{"compound": "monoclinic tantalum ditelluride", "space_group": "C2/m, #12", "method": "r²SCAN+rVV10", "imaginary dielectric function ε_2 (interband only) at 3 eV": 9.2, "imaginary dielectric function ε_2 (interband only) at 5 eV": 11}
{"compound": "SrCuGe", "space_group": "Imm2", "method": "r2SCAN", "imaginary dielectric function ε_2 (interband only) at 3 eV": 12, "imaginary dielectric function ε_2 (interband only) at 5 eV": 6.3}
{"compound": "monoclinic intermetallic Pd₂PtZn₈", "space_group": "C2/m, #12", "method": "r2SCAN", "imaginary dielectric function ε_2 (interband only) at 3 eV": 10, "imaginary dielectric function ε_2 (interband only) at 5 eV": 6.9}
{"compound": "Sc3Ag2Zn9", "space_group": "Immm", "method": "r2SCAN", "imaginary dielectric function ε_2 (interband only) at 0.5 eV": 71, "imaginary dielectric function ε_2 (interband only) at 0.75 eV": 51, "imaginary dielectric function ε_2 (interband only) at 1 eV": 40, "imaginary dielectric function ε_2 (interband only) at 1.25 eV": 36, "imaginary dielectric function ε_2 (interband only) at 1.5 eV": 29, "imaginary dielectric function ε_2 (interband only) at 2 eV": 17}
{"compound": "tetragonal intermetallic WCrIr₆", "space_group": "P4/mmm, #123", "method": "r2SCAN", "imaginary dielectric function ε_2 (interband only) at 0.5 eV": 89, "imaginary dielectric function ε_2 (interband only) at 0.75 eV": 54, "imaginary dielectric function ε_2 (interband only) at 1 eV": 41, "imaginary dielectric function ε_2 (interband only) at 1.25 eV": 42, "imaginary dielectric function ε_2 (interband only) at 1.5 eV": 34, "imaginary dielectric function ε_2 (interband only) at 2 eV": 39}
{"compound": "CaSn2Sb2", "space_group": "Cmcm", "method": "r²SCAN+rVV10", "imaginary dielectric function ε_2 (interband only) at 3 eV": 14, "imaginary dielectric function ε_2 (interband only) at 5 eV": 4.2}
{"compound": "orthorhombic intermetallic Sr₂NiCuAl₄", "space_group": "Amm2, #38", "method": "r2SCAN", "imaginary dielectric function ε_2 (interband only) at 0.5 eV": 58, "imaginary dielectric function ε_2 (interband only) at 0.75 eV": 45, "imaginary dielectric function ε_2 (interband only) at 1 eV": 21, "imaginary dielectric function ε_2 (interband only) at 1.25 eV": 15, "imaginary dielectric function ε_2 (interband only) at 1.5 eV": 13, "imaginary dielectric function ε_2 (interband only) at 2 eV": 10}
{"compound": "Sr2Zn5Ga3", "space_group": "P-4m2", "method": "r2SCAN", "imaginary dielectric function ε_2 (interband only) at 0.5 eV": 72, "imaginary dielectric function ε_2 (interband only) at 0.75 eV": 42, "imaginary dielectric function ε_2 (interband only) at 1 eV": 28, "imaginary dielectric function ε_2 (interband only) at 1.25 eV": 17, "imaginary dielectric function ε_2 (interband only) at 1.5 eV": 14, "imaginary dielectric function ε_2 (interband only) at 2 eV": 24}
{"compound": "orthorhombic TiVAs (titanium vanadium arsenide)", "space_group": "Pnma, #62", "method": "r2SCAN", "imaginary dielectric function ε_2 (interband only) at 3 eV": 15, "imaginary dielectric function ε_2 (interband only) at 5 eV": 9.9}
{"compound": "tetragonal LaOs₄B₄ (lanthanum osmium boride)", "space_group": "P4₂/n, #86", "method": "r2SCAN", "imaginary dielectric function ε_2 (interband only) at 3 eV": 20, "imaginary dielectric function ε_2 (interband only) at 5 eV": 12}
{"compound": "cubic intermetallic VRuIrAl", "space_group": "F-43m, #216", "method": "r2SCAN", "imaginary dielectric function ε_2 (interband only) at 0.5 eV": 16, "imaginary dielectric function ε_2 (interband only) at 0.75 eV": 16, "imaginary dielectric function ε_2 (interband only) at 1 eV": 12, "imaginary dielectric function ε_2 (interband only) at 1.25 eV": 13, "imaginary dielectric function ε_2 (interband only) at 1.5 eV": 23, "imaginary dielectric function ε_2 (interband only) at 2 eV": 33}
{"compound": "orthorhombic Ti₃GeN", "space_group": "Cmcm, #63", "method": "r2SCAN", "imaginary dielectric function ε_2 (interband only) at 3 eV": 15, "imaginary dielectric function ε_2 (interband only) at 5 eV": 10}
{"compound": "tetragonal Sr₂AgGa₃Ge₄ (strontium silver gallium germanide)", "space_group": "P-4m2, #115", "method": "r2SCAN", "imaginary dielectric function ε_2 (interband only) at 0.5 eV": 46, "imaginary dielectric function ε_2 (interband only) at 0.75 eV": 35, "imaginary dielectric function ε_2 (interband only) at 1 eV": 16, "imaginary dielectric function ε_2 (interband only) at 1.25 eV": 12, "imaginary dielectric function ε_2 (interband only) at 1.5 eV": 12, "imaginary dielectric function ε_2 (interband only) at 2 eV": 21}
{"compound": "orthorhombic intermetallic MgCuAl₄", "space_group": "Cmcm, #63", "method": "r2SCAN", "imaginary dielectric function ε_2 (interband only) at 3 eV": 14, "imaginary dielectric function ε_2 (interband only) at 5 eV": 2.9}
{"compound": "monoclinic intermetallic BaIn₂Sn₃", "space_group": "C2/m, #12", "method": "r2SCAN", "imaginary dielectric function ε_2 (interband only) at 0.5 eV": 89, "imaginary dielectric function ε_2 (interband only) at 0.75 eV": 72, "imaginary dielectric function ε_2 (interband only) at 1 eV": 61, "imaginary dielectric function ε_2 (interband only) at 1.25 eV": 54, "imaginary dielectric function ε_2 (interband only) at 1.5 eV": 42, "imaginary dielectric function ε_2 (interband only) at 2 eV": 27}
{"compound": "SrPd2Bi2", "space_group": "P4/nmm", "method": "r²SCAN+rVV10", "imaginary dielectric function ε_2 (interband only) at 0.5 eV": 96, "imaginary dielectric function ε_2 (interband only) at 0.75 eV": 43, "imaginary dielectric function ε_2 (interband only) at 1 eV": 26, "imaginary dielectric function ε_2 (interband only) at 1.25 eV": 23, "imaginary dielectric function ε_2 (interband only) at 1.5 eV": 15, "imaginary dielectric function ε_2 (interband only) at 2 eV": 6.5}